Simulation summary

W2MoSe6 (P-6m2) by HSE06+D3 -> computed energy band gap 1.58 eV
Sr3N2 (R-3c) by HSE06 -> computed energy band gap 1.04 eV